DFT results

MnIr₄ (I4/m), (001) face, 5.7-Å-thick slab by PBEsol (remark: not the ground state) => net moment 0.46 μB/atom
MgMoPt₆ (P4/mmm), neutral Mo-on-Pt antisite defect (MoPt) (next to 4 Mg and 8 Pt), 32-atom cell, chemical potentials of the pure elements by LDA => defect formation energy 1.76 eV
NbMo2Al8, (100) film, about 14 Å thick (on the ordered crystal's own axes), with Cu for the outermost Al by PBEsol => mean distance to the nearest neighbour 2.624 Å, height between the outermost atoms 12.78 Å, distance from a replaced site to the nearest atom of the rest of the film 2.496 Å
CoRhZnB (P2₁) by HSE06 (remark: doubtful: it includes the strain energy of another functional's geometry) => energy of mixing from Rh2ZnB and Co2ZnB in the Cmcm structure 38.34 meV/atom